Crystal & Space group & System & Method & Remark & Energy of formation [eV per atom] & measured \\
\hline
Zn8S5Se3 & P3m1 & - & LDA & doubtful: it includes the strain energy of another functional's geometry & -0.8 & - \\
GaAs & - & - & revTPSS & doubtful: it includes the strain energy of another functional's geometry & -0.3 & formation enthalpy = -17 kcal/mol (298 K) \\
NbS$_2$ & P-3m1 & two-dimensional (2D) nanosheet, 1L nanosheet & PBE+D3(BJ) & - & -1.0 & - \\
Ta2O5 & Cmmm & - & PBE & doubtful: it includes the strain energy of another functional's geometry & -2.8 & Ta2O5 (phase not stated): formation enthalpy = -2099.6 kJ/mol \\